harmonic transition-state theory on RPBE//rev-vdW-DF2 run on reaction MoO2(acac)2* → MoO(acac)2* + O* on Mo(321), acac: acetylacetonate (remark: the barrier may be far too high, as the path may not begin at the reactant's lowest pose) finished: base-10 logarithm of the forward reaction rate constant in s⁻¹ at 200 °C = -2.3, base-10 logarithm of the forward reaction rate constant in s⁻¹ at 300 °C = 0.3, base-10 logarithm of the forward reaction rate constant in s⁻¹ at 400 °C = 2.2, log10 of the reverse rate coefficient in s⁻¹ per surface site at 300 °C, for unit coverages of the reacting species = -7.8, log₁₀ of the surface reaction probability per collision from the gas phase at 300 °C = 0.0
harmonic transition-state theory on rev-vdW-DF2 run on the reaction Ni(Cp)* → Ni(cyclo[CCHCHCHCH])* + H* on Al/Ni-terminated NiAl(110) precovered with 1.8 Ni(Cp) per nm², 1.64 nm² cell (remark: this method missed its lab check on clean surfaces' barriers) finished: base-10 logarithm of the forward reaction rate constant in s⁻¹ at 200 °C = -4.5, base-10 logarithm of the forward reaction rate constant in s⁻¹ at 300 °C = -1.5, base-10 logarithm of the forward reaction rate constant in s⁻¹ at 400 °C = 0.7, log10 of the reverse rate coefficient in s⁻¹ per surface site at 300 °C, for unit coverages of the reacting species = 5.1
harmonic transition-state theory on RPBE//rev-vdW-DF2 run on bond scission of adsorbed CH2CHC(CCH)CHC that gives CHCHC(CCH)CHC* and H* on ruthenium (10-15) finished: base-10 logarithm of the forward reaction rate constant in s⁻¹ at 200 °C = 7.9, base-10 logarithm of the forward reaction rate constant in s⁻¹ at 300 °C = 8.8, base-10 logarithm of the forward reaction rate constant in s⁻¹ at 400 °C = 9.4, log10 of the reverse rate coefficient in s⁻¹ per surface site at 300 °C, for unit coverages of the reacting species = 7.5
harmonic transition-state theory on rev-vdW-DF2 run on the reaction CHCHCC(C)O* → CCHCC(C)O* + H* on Ir(211) (remark: this method missed its lab check on barriers) finished: base-10 logarithm of the forward reaction rate constant in s⁻¹ at 200 °C = 5.3, base-10 logarithm of the forward reaction rate constant in s⁻¹ at 300 °C = 6.7, base-10 logarithm of the forward reaction rate constant in s⁻¹ at 400 °C = 7.7, log10 of the reverse rate coefficient in s⁻¹ per surface site at 300 °C, for unit coverages of the reacting species = 5.7
harmonic transition-state theory on r2SCAN+rVV10//rev-vdW-DF2 run on reaction Rh(CH2CHCHCH2)(Cp)* + O* → Rh(CH2CHCHCH2)* + cyclo[CH(O)CHCHCHCH]* on Rh(111) (remark: the same calculation in rev-vdW-DF2 missed its lab check on barriers; a lower path, on which other bonds change too, may exist; only an estimate, as no saddle converged; the slab's lower magnetic state isn't used) finished: log10 k_fwd (s⁻¹ per site, unit coverages) at 200 °C = -4.6, log10 k_fwd (s⁻¹ per site, unit coverages) at 300 °C = -1.6, log10 k_fwd (s⁻¹ per site, unit coverages) at 400 °C = 0.5, log10 of the reverse rate coefficient in s⁻¹ per surface site at 300 °C, for unit coverages of the reacting species = 2.7
harmonic transition-state theory on RPBE//rev-vdW-DF2 run on bond scission of adsorbed CH3NC(CH3)O that gives CH3C(O)NCH2* and H* on nickel (111) finished: base-10 logarithm of the forward reaction rate constant in s⁻¹ at 200 °C = 3.1, base-10 logarithm of the forward reaction rate constant in s⁻¹ at 300 °C = 4.7, base-10 logarithm of the forward reaction rate constant in s⁻¹ at 400 °C = 5.8, log10 of the reverse rate coefficient in s⁻¹ per surface site at 300 °C, for unit coverages of the reacting species = 7.1
harmonic transition-state theory on RPBE//rev-vdW-DF2 run on splitting of Al(CH3)Br* into AlBr* + CH3* on the mixed aluminum/scandium-terminated Al3Sc(111) surface finished: base-10 logarithm of the forward reaction rate constant in s⁻¹ at 200 °C = -0.6, base-10 logarithm of the forward reaction rate constant in s⁻¹ at 300 °C = 1.6, base-10 logarithm of the forward reaction rate constant in s⁻¹ at 400 °C = 3.1, log10 of the reverse rate coefficient in s⁻¹ per surface site at 300 °C, for unit coverages of the reacting species = 5.4
harmonic transition-state theory on rev-vdW-DF2 run on the reaction SiHCl3* → SiCl3* + H* on W(110) (remark: this method missed its lab check on barriers; it probably has a faster way to split; the saddle is mainly another motion than the bond's breaking) finished: base-10 logarithm of the forward reaction rate constant in s⁻¹ at 200 °C = 10.8, base-10 logarithm of the forward reaction rate constant in s⁻¹ at 300 °C = 11.0, base-10 logarithm of the forward reaction rate constant in s⁻¹ at 400 °C = 11.2, log10 of the reverse rate coefficient in s⁻¹ per surface site at 300 °C, for unit coverages of the reacting species = -8.0, log₁₀ of the surface reaction probability per collision from the gas phase at 300 °C = -0.7